PBE gives B₄CoMnNi₂ (Pm) a ⟨d⟩ from the Mn site to its 7 NNs of 2.123 Å.